Calculated properties

## orthorhombic ordered Hf$_{0.5}$Ti$_{1.5}$Pt$_3$ [Amm2]
LDA results
remark: doubtful: it includes the strain energy of another functional's geometry
enthalpy of mixing ΔH$_{mix}$ from the I4/mmm end members Hf$_2$Pt$_3$ and Ti$_2$Pt$_3$: 6.966 meV atom⁻¹